Within r²SCAN, rutile CrO2 (P42/mnm) (remark: not the ground state) is found to have a net magnetization of 0.0 μB per atom. Measurements on it find a saturation moment per atom of 0.677 μB.